Computed values

ZnNi2O4 (space group I41/a) by r²SCAN+U => V/N 9.8 Å³/atom
orthorhombic AgAsSe₃ (space group P2₁2₁2₁) by r²SCAN+rVV10 => V/N 26.2 Å³/atom
orthorhombic Ca₅Ge₂S (space group Cmcm) by r2SCAN meta-GGA => V/N 27.0 Å³/atom
triclinic manganese tungsten oxide (Mn₂WO₅) (space group P1̄) by r²SCAN+U => V/N 12.5 Å³/atom
LiMn6O12 (space group P2/m) by HSE06 hybrid DFT => V/N 9.1 Å³/atom
monoclinic rhodium silicide (Rh₃Si₅) (space group C2/m), non-spin-polarized by r2SCAN meta-GGA => V/N 15.1 Å³/atom
Mg5Mn3O8 (space group R-3m) by r²SCAN+U => V/N 10.0 Å³/atom
cubic lanthanum titanium antimonide (LaTi₄Sb₁₂) (space group Im3̄) by r2SCAN meta-GGA => V/N 27.6 Å³/atom
tetragonal copper cobalt indium oxide (CuCoInO₄) (space group P4₁22) by r²SCAN+U => V/N 10.8 Å³/atom
triclinic gallium molybdenum oxide (GaMo₃O₆) (space group P1̄) by r2SCAN meta-GGA => V/N 12.1 Å³/atom
tetragonal ordered TiFeCoSn₀.₅Ge₀.₅ (space group P4mm) by r2SCAN meta-GGA => V/N 13.1 Å³/atom
monoclinic Ge₂WO₅ (space group Cc) by r2SCAN meta-GGA => V/N 16.4 Å³/atom